Computed values

Calculations on the band of the antisymmetric Si-O stretch of O bonded to C and Si (mixed with the O-C stretch of CH3 bonded to O; 2 modes per cell) at the reacting site after the step O-H* + Si(nPr)(OMe)3 → O-Si(OMe)3* + C3H8 on α-cristobalite SiO2(101) with 4.9 single silanols per nm² (1.6 nm² cell) with PBEsol (remark: the product may have lower forms) yield an average interatomic distance in the bonds that stretch of 1.634 Å.